## Ge2Te2S (space group No. 36)
r²SCAN+rVV10 results
density: 5.61 g/cm³
energy above competing phases: 102 meV/atom
cohesive energy: 3.30 eV/atom
states at Fermi level: 0.38 per eV per atom

## K2Te2O5 (space group P21/c)
HSE results
calculated least direct gap: 4.76 eV

## (0 0 1)-oriented Ti2VO5 surface (space group No. 15)
r²SCAN results
surface energy: 1.4 J/m2

## Al2CTe (space group No. 122), Co in an interstitial position
the study of a defect (r²SCAN, against HSE06's band edges) results
defect's formation energy in mid-gap, under the growth that favours it: 2.16 eV
interstitial's formation energy in mid-gap, from its element: 1.47 eV